| formula | space group | system | theory | log ionic conductivity of Na (or its upper limit) at 600 K with 2% of its sites empty [log₁₀ of S/cm] |
|---|---|---|---|---|
| NaSrErF6 | P3 | element: Na, temperature: 600, vacancies: 2 | PET-OMat corrected by r²SCAN, by classical dynamics | -0.79 |